Simulation summary

According to r2SCAN, Mo2 Sn6 W1 (C222, orthorhombic) has an enthalpy of formation of 0.3 eV atom⁻¹. At the optB88-vdW level, Ge2 Hg1 Mg3 Se8 (C2, monoclinic) shows an enthalpy of formation of -0.7 eV atom⁻¹. According to MACE-MPA-0 (machine-learned potential), spinel CuCo2S4 has an enthalpy of formation of -0.4 eV atom⁻¹. According to WC, Ta2Si3C5 (R3m) (remark: doubtful: it includes the strain energy of another functional's geometry) has an enthalpy of formation of 0.0 eV atom⁻¹. At the optB88-vdW level, In2 La1 O6 Sc1 (R3, rhombohedral) shows an enthalpy of formation of -2.8 eV atom⁻¹. According to PBE, a sheet of Sb3AsP3I3 has an enthalpy of formation of -0.1 eV atom⁻¹. According to LAK, ordered TiSi0.75Ge0.25 (P2/m, monoclinic) (remark: doubtful: it includes the strain energy of another functional's geometry) has an enthalpy of formation of -0.4 eV atom⁻¹. At the PBE level, As3 Ga1 In2 (P3m1, trigonal) (remark: doubtful: it includes the strain energy of another functional's geometry) shows an enthalpy of formation of -0.2 eV atom⁻¹.